{"formula": "Nb3Si", "sg": "I-4", "case": "isolated Ga impurity", "xc": "DFT (r2SCAN)", "remark": "it replaces Si; with a chemical potential of -1.97 eV for the replaced atom", "enthalpy of solution from the pure element [eV]": -0.92}